First-principles data

Stillinger-Weber (force field) run on Zn2HgSeTe2 (I-4m2) finished: arithmetic mean of the Voigt and Reuss shear moduli = 20.65 GPa, Young's modulus (Voigt–Reuss–Hill average) = 55.18 GPa, elastic stiffness constant C11 = 76.31 GPa, elastic stiffness constant C12 = 39.38 GPa, elastic stiffness constant C13 = 48.34 GPa, elastic stiffness constant C33 = 82.56 GPa